Compound	Symmetry	Case	Functional	Result
Ge2Si2TiW	F222	-	r2SCAN meta-GGA	heat of formation -0.22 eV per atom
BeGeN2	Pna2_1	-	r2SCAN meta-GGA	lattice contribution to the thermal conductivity at 300 K, maximized over direction (Boltzmann equation, r2SCAN functional) 68.83 W/m·K; ratio of lattice thermal conductivity to coefficient of linear thermal expansion at 300 K (r2SCAN) 16.29 MW/m
AgCaLaS2Se	Pnma	(001) surface plane	r2SCAN meta-GGA	ionization potential (IP) 4.41 eV
AgCrO4Pd	Pnma	-	r²SCAN+U	heat of formation -1.10 eV per atom
InSn5Te4	I4/mmm	-	r2SCAN meta-GGA	volume per atom 31.2 A^3/atom
AlB8HfTi2	P6/mmm	spin-orbit: if heavy	Ziman's formula (on r²SCAN's electron-phonon coupling, with PBEsol's spin-orbit correction)	r2SCAN phonon-limited temperature coefficient of resistivity α at 300 K with any correction for spin-orbit coupling 0.532 % per K
gallium vanadate	P2/c	-	r2SCAN meta-GGA	static k value 7.2
Al2Ca2Dy2NiO11Sr2	C2/m	-	r2SCAN meta-GGA	heat of formation -3.20 eV per atom
hexagonal Sb2Te	P-3m1	-	r²SCAN+rVV10	shear modulus G 23 GPa; Young's modulus E 58 GPa
Ba3O7Ti2	Fmm2	-	r2SCAN meta-GGA	volume per atom 14.4 A^3/atom
sodium orthoniobate	C2/c	-	the Bethe-Salpeter equation (on r²SCAN's bands)	S_1 exciton binding energy (BSE) 1.840 eV; exciton singlet–triplet splitting 484.6 meV; lowest bright exciton oscillator strength for optimally polarised light 0.6 per nm³; total oscillator strength of the first bright excitonic transition 0.19 per nm³; energy of the first non-dark singlet exciton relative to the lowest singlet 42 meV; energy of the first bright exciton relative to the lowest singlet exciton 371 meV
B6BeO13Zn3	R3m	-	DFT (PBEsol)	density ρ 4.03 g/cm³; decomposition energy (negative if stable) 16 meV/atom
CuNSc2	P4/nmm	-	r2SCAN meta-GGA	compression modulus 134 GPa
FGaO4V2	C2/m	-	r²SCAN+U	density ρ 4.24 g/cm³; decomposition energy (negative if stable) 23 meV/atom
aluminum antimonide	P6_3mc	-	strained cells' levels (r²SCAN, without spin-orbit coupling)	electron DP constant 3.1 eV
H6Na2Ta	P-62m	-	r2SCAN meta-GGA	resistivity ρ at 300 K 66.0 μΩ cm